VInLi₃NaO₆ (P1, No. 1); PBE+U (remark: doubtful: it includes the strain energy of another functional's geometry); enthalpy of mixing ΔH_mix from the Cm end members Li₄InVO₆ and Na₄InVO₆ -11.81 meV/atom